Computed values

* am-InGaZnO₄, O atom (bonded to 1 In and 2 Ga; 3.89 Å from the defect) at interstitial H (charge -1; as a hydroxyl; nearest metals Zn at 2.3 Å, Ga at 2.3 Å, Ga at 2.5 Å, Ga at 2.6 Å and Zn at 2.9 Å): HSE06 on r²SCAN geometries (remark: such values missed their lab check; a learned potential made the glass; it may ionize in a larger cell; metals trap two of the electrons, and in HSE06 such forms are almost never as stable as charge +1) ¹⁷O NMR quadrupolar coupling parameter C_Q 4.80 MHz